First-principles data

amorphous SiO2 with 4.1 OH per nm², reaction [C8H17O3P]H* + Hf(NMe2)4 → [C8H17O3P]Hf(NMe2)3* + HNMe2 (Hf(NMe2)4 = tetrakis(dimethylamido)hafnium) at a full inhibitor layer of octylphosphonic acid (bound by OctPO3H2 + OH* → PC8H18O3* + H2O; 4.1 per nm²), less one molecule per cell,, 1.45 nm² cell, gas at 10 Pa; transition-state theory on optB88-vdW//r²SCAN+rVV10 (remark: not checked against measurements; a higher saddle may lie on the way; an unconfirmed saddle; one patch of a glass that a learned potential made; the reference layer relaxed to a lower form; the slab has a lower form; with estimated vibrations); activation energy for reaction out of the adsorbed state from the Arrhenius equation at 250 °C 0.35 eV; log10 of the first-order rate constant for reaction of the adsorbed species, in s⁻¹, at 250 °C 8.9; base-10 logarithm of the reverse rate coefficient in s⁻¹ at 250 °C 3.2; log10 of the reactive uptake coefficient at 250 °C -0.7
clean Cu(111), reaction C6H5S* + H2O → PhSH + OH* at a full inhibitor layer of benzenethiol (bound by PhSH → C6H5S* + ½ H2; 5.4 per nm²), at a gas pressure of 10 Pa, in a 1.48 nm² simulation cell; transition-state theory on r²SCAN+rVV10 (remark: this method missed its lab check on layers' densities and losses; includes a rearrangement of the surface); activation energy for reaction out of the adsorbed state from the Arrhenius equation at 250 °C 0.60 eV; log10(A / s⁻¹) for the reaction from the adsorbed state at 250 °C 13.4; log10 of the first-order rate constant for reaction of the adsorbed species, in s⁻¹, at 250 °C 7.6
non-crystalline HfO$_{2}$ with 6.7 surface OH groups per square nanometer, reaction [C5H7O2]* + Hf(MeCp)2Me2 → Me* + [C5H7O2]Hf(MeCp)2Me* (Hf(MeCp)2Me2 = dimethylbis(methylcyclopentadienyl)hafnium) at a full inhibitor layer of acetylacetone (enol) (bound by Hacac + OH* → C5H7O2* + H2O; 3.3 per nm²), less one molecule per cell,, 1.19 nm² supercell; rev-vdW-DF2//r²SCAN+rVV10 (remark: not checked against measurements; an unconfirmed saddle; one patch of a glass that a learned potential made); E$_{TS}$ − E(separated reactants) 1.51 eV; activation energy E$_{a}$ referenced to the adsorbed state 2.14 eV
clean Ta(110), reaction HfCl4 → HfCl3* + Cl* at a full inhibitor layer of aniline (bound by aniline → C6H6N* + ½ H2; 2.4 per nm²), at a gas pressure of 10 Pa, in a 1.23 nm² simulation cell; transition-state theory on rev-vdW-DF2//r²SCAN+rVV10 (remark: not checked against measurements; an unconfirmed saddle; with estimated vibrations); activation energy for reaction out of the adsorbed state from the Arrhenius equation at 250 °C 0.68 eV; log10 of the first-order rate constant for reaction of the adsorbed species, in s⁻¹, at 250 °C 6.6; base-10 logarithm of the reverse rate coefficient in s⁻¹ at 250 °C 7.6; log10(forward TOF / s⁻¹) at 250 °C, without the back reaction -0.4
pristine (100) surface of TiN, reaction [C6H6N]* + SiH3(NSi2H6) → NSi2H6* + [C6H6N]SiH3 at a full inhibitor layer of aniline (bound by aniline → C6H6N* + ½ H2; 4.5 per nm²), 1.78 nm² supercell; r²SCAN+rVV10 (remark: not checked against measurements; other bonds change too); reaction energy to the adsorbed products, relative to the separated reactants 2.02 eV; energy of the separated products relative to the separated reactants 0.83 eV
clean distorted cubic-phase TaN(100), MoO2Br2 adsorbed, 1.54 nm² supercell; rev-vdW-DF2//r²SCAN+rVV10 (remark: not checked against measurements; its electronic state is in doubt; the ideal slab's distortion is peculiar to this cell); molecular E$_{ads}$, negative for exothermic adsorption -5.80 eV
amorphous Al2O3 with 7.2 OH per nm², reaction MoCl5 → MoCl4* + Cl* at a full inhibitor layer of trimethoxy(phenyl)silane (bound by SiPh(OMe)3 + H* → SiC8H11O2* + CH4O; 1.8 per nm²), 1.11 nm² cell; HSE06-D3(BJ)//r²SCAN+rVV10 (remark: not checked against measurements; in the adsorbed product the ligand only bridges to the surface; one patch of a glass that a learned potential made; the slab has a lower form); reaction energy to the adsorbed products, relative to the separated reactants -1.15 eV
clean Ru(0001), reaction C3H8ClSi* → CH2* + C2H6ClSi* at a full inhibitor layer of chlorotrimethylsilane (bound by SiMe3Cl → SiC3H8Cl* + ½ H2; 2.5 per nm²), 1.57 nm² supercell; transition-state theory on rev-vdW-DF2//r²SCAN+rVV10 (remark: r2SCAN+rVV10 missed its lab check on layers' densities and losses; some of the layer's molecules broke further as it was packed; with estimated vibrations); Arrhenius activation energy for the forward reaction (250 °C) 0.00 eV; log10 k$_{fwd}$ (k$_{fwd}$ in s⁻¹) at 250 °C 12.3; log10(forward TOF / s⁻¹) at 250 °C, without the back reaction 12.2
Cu native-oxide surrogate, Cu$_{2}$O(100) with 5.6 bridging OH per square nanometer, HfCl4 adsorbed on a full inhibitor layer of bis(dimethylamino)dimethylsilane (bound by SiMe2(NMe2)2 + H* → SiC4H12N* + C2H7N; 1.4 per nm²), less one molecule per cell,, 1.43 nm² supercell; transition-state theory on HSE06-D3(BJ)//r²SCAN+rVV10 (remark: not checked against measurements; with estimated vibrations); Arrhenius activation energy for molecular desorption (250 °C) 1.96 eV; 150 °C rate constant for desorption as the intact molecule, as log10(k/s⁻¹) -6.3; 250 °C rate constant for desorption as the intact molecule, as log10(k/s⁻¹) -1.8; 350 °C rate constant for desorption as the intact molecule, as log10(k/s⁻¹) 1.2
bare Co(0001) versus amorphous SiO2 with 4.1 OH per nm², initial uptake of tetrakis(ethylmethylamido)hafnium with no inhibitor, precursor at 10 Pa; transition-state theory on r²SCAN+rVV10 (no better than guessing on published processes) (remark: this method missed its lab check on sticking probabilities; first steps on ideal surfaces, not a film's selectivity; one patch of a glass that a learned potential made; the slab has a lower form; this approach missed its lab check on selectivity; uptake on Co(0001) may be too high; uptake on SiO2 may be too high); log10 of the uptake rate ratio of Co(0001) to SiO$_{2}$ at 150 °C 0.0; log10 of the uptake rate ratio of Co(0001) to SiO$_{2}$ at 250 °C 0.0; log10 of the uptake rate ratio of Co(0001) to SiO$_{2}$ at 350 °C 0.0
native oxide of Co metal (wurtzite CoO(0001) model, 5.7 bridging OH groups per nm²), reaction O-H* + HfCp(NMe2)3 → O-Hf(NMe2)3* + CpH (HfCp(NMe2)3 = (cyclopentadienyl)tris(dimethylamido)hafnium), at a gas pressure of 10 Pa, in a 1.40 nm² simulation cell; transition-state theory on HSE06-D3(BJ)//r²SCAN+rVV10 (remark: r2SCAN+rVV10 missed its lab check on sticking probabilities; a higher saddle may lie on the way; a lower path may exist; includes a rearrangement of the surface; with estimated vibrations); log10(r$_{net}$ / s⁻¹) per site at 150 °C, competing reactions neglected 1.0; log10(r$_{net}$ / s⁻¹) per site at 250 °C, competing reactions neglected -0.3; log10(r$_{net}$ / s⁻¹) per site at 350 °C, competing reactions neglected -1.3; log10(r$_{net}$ / s⁻¹) per site at 450 °C, competing reactions neglected -1.9
disordered RuO$_{2}$ layer on Ru(0001), with 3.8 OH per nm² (a model of ruthenium's native oxide), reaction HfCpCl3 → Hf(C5H5)Cl2* + Cl* (HfCpCl3 = trichloro(cyclopentadienyl)hafnium), at a gas pressure of 10 Pa, in a 1.57 nm² simulation cell; transition-state theory on rev-vdW-DF2//r²SCAN+rVV10 (remark: this method missed its lab check on sticking probabilities; a structure isn't fully relaxed; an unconfirmed saddle; includes a change of the surface's moments; its electronic state is in doubt; one patch of a glass that a learned potential made; with estimated vibrations); log10 of the first-order rate constant for reaction of the adsorbed species, in s⁻¹, at 250 °C 10.2
amorphous MoO$_{3}$, OH coverage 4.1 nm⁻² (native MoOx model), reaction C4H12NSi* + H2 → C4H13NSi + H* at a full inhibitor layer of bis(dimethylamino)dimethylsilane (bound by SiMe2(NMe2)2 + H* → SiC4H12N* + C2H7N; 2.0 per nm²), 1.46 nm² supercell; rev-vdW-DF2//r²SCAN+rVV10 (remark: r2SCAN+rVV10 missed its lab check on layers' densities and losses; one patch of a glass that a learned potential made); energy of the separated products relative to the separated reactants 1.71 eV
clean Mo(110), AlCl3 adsorbed on a full inhibitor layer of (dimethylamino)trimethylsilane (bound by SiMe3(NMe2) → SiC5H14N* + ½ H2; 2.0 per nm²), less one molecule per cell,, 1.54 nm² supercell; optB88-vdW//r²SCAN+rVV10 (remark: not checked against measurements); molecular E$_{ads}$, negative for exothermic adsorption -2.92 eV
amorphous Si3N4 with 4.3 NH2 and 4.3 NH per nm², reaction [C2H4S2]H* + Hf(NMe2)4 → [C2H4S2]Hf(NMe2)3* + HNMe2 (Hf(NMe2)4 = tetrakis(dimethylamido)hafnium) at a full inhibitor layer of 1,2-ethanedithiol (bound by ethanedithiol + NH2* → C2H5S2* + NH3; 3.4 per nm²), less one molecule per cell,, 1.16 nm² cell; r²SCAN+rVV10 (remark: one patch of a glass that a learned potential made; the reference layer relaxed to a lower form; the slab has a lower form); d(H–N) of the reacting pair at the TS 1.55 angstrom; d(Hf–S) of the reacting pair at the TS 3.02 angstrom; d(S–H) of the reacting pair at the TS 1.49 angstrom; d(Hf–N) of the reacting pair at the TS 2.11 angstrom
clean W(110), tetrakis(dimethylamido)hafnium adsorbed on a full inhibitor layer of imidazole (bound by imidazole → C3H3N2* + ½ H2; 6.1 per nm²), less one molecule per cell,, 1.48 nm² supercell; r²SCAN+rVV10 (remark: the inhibitors move aside, over an unknown barrier); minimum molecule–inhibitor H–H distance 2.12 angstrom; height of the precursor Hf atom above the topmost heavy atom of the undisturbed layer 3.2 angstrom; Bader charge of the adsorbate -0.01 e
Si(100)-(2×1), with one OH and one H on each dimer, and every OH on the same side of the row, HfCl4 adsorbed on a full inhibitor layer of (dimethylamino)trimethylsilane (bound by SiMe3(NMe2) + H* → SiC3H9* + C2H7N; 3.4 per nm²), less one molecule per cell,, 1.18 nm² cell, gas at 10 Pa; transition-state theory on ωB97M-V//r²SCAN+rVV10 (remark: not checked against measurements; with estimated vibrations); lg θ$_{eq}$ for molecular adsorption at 250 °C, with no reactions considered -2.5
amorphous WO$_{3}$ surface bearing 4.1 OH groups per square nanometer, a model of the native oxide on W metal, H2 adsorbed on a full inhibitor layer of butylphosphonic acid (bound by BuPO3H2 + OH* → PC4H10O3* + H2O; 1.4 per nm²), 1.46 nm² supercell; HSE06-D3(BJ)//r²SCAN+rVV10 (remark: r2SCAN+rVV10 missed its lab check on layers' densities and losses; one patch of a glass that a learned potential made); molecular E$_{ads}$, negative for exothermic adsorption -0.09 eV
hydroxylated monoclinic ZrO2(-111), with 4.5 bridging OH per nm², carrying the product of O-H* + Mo(NtBu)2(NMe2)2 → O-Mo(NtBu)2(NMe2)* + HNMe2, reaction Mo(NtBu)2(NMe2)* + H2 → MoH(NtBu)2* + HNMe2, at a gas pressure of 10 Pa, in a 1.33 nm² simulation cell; transition-state theory on ωB97M-V//r²SCAN+rVV10 (remark: not checked against measurements); log10(r$_{net}$ / s⁻¹) per site at 150 °C, competing reactions neglected -20.1; log10(r$_{net}$ / s⁻¹) per site at 250 °C, competing reactions neglected -15.8; log10(r$_{net}$ / s⁻¹) per site at 350 °C, competing reactions neglected -12.8; log10(r$_{net}$ / s⁻¹) per site at 450 °C, competing reactions neglected -10.7
Mo(110) + ½ ML O (3-fold, 2×1) vs. amorphous HfO$_{2}$, 6.7 OH/nm², initial uptake of MoO2Cl2 with no inhibitor, precursor gas at 10 Pa; transition-state theory on optB88-vdW//r²SCAN+rVV10 (no better than guessing on published processes) (remark: r2SCAN+rVV10 missed its lab check on sticking probabilities; first steps on ideal surfaces, not a film's selectivity; one patch of a glass that a learned potential made; this approach missed its lab check on selectivity; uptake on O-covered Mo may be too high); lg(uptake rate on O-covered Mo / uptake rate on HfO$_{2}$) at 250 °C 0.0; lg(uptake rate on O-covered Mo / uptake rate on HfO$_{2}$) at 400 °C -0.8